Calculated properties

## FeTeS in P2/m, no. 10
r2SCAN meta-GGA results
calculated Eg: 0.00 eV

## InGeTe3 in P-31m, no. 162
r²SCAN+D3(BJ)-ATM results
remark: doubtful
effective mass of electrons: 0.41 m₀

## Hf5Ga in Cmmm, no. 65, lead-on-gallium substitution, 1 in every 6 substituted
r2SCAN meta-GGA results
N(E) within ~0.4 eV of EF: 0.952 states/eV per atom

## tetragonal perovskite SrHfO3, silver-on-strontium substitution, 1 in every 6 substituted
DFT (PBEsol) results
energy of substitution: 7.82 eV

## Ba2SnBiO6 in Fm-3m, no. 225
MACE-MPA-0 (machine-learned potential) results
bulk modulus B0: 113 GPa

## SrScPt2In in I-4m2, no. 119, cadmium-on-indium substitution, 1 in every 5 substituted
r²SCAN+SOC results
N(E) within ~0.4 eV of EF: 0.581 states/eV per atom

## BaSr2Ru3O9 in R3m
DFT-LDA results
N(E) within ~0.4 eV of EF: 0.595 states/eV per atom

## MgCdTe2 in C2/m, (010) surface, 8.4 Å film
r²SCAN+D4+SOC results
E_vac − E_CBM: 4.44 eV